DFT results

PET-OMat-S (machine-learned potential) run on Ag2Al2S2TeSe [P1], P1 configuration, 50% heteroatomic pairs finished: energy relative to the P1 order with 67% unlike pairs = 154.1 meV/atom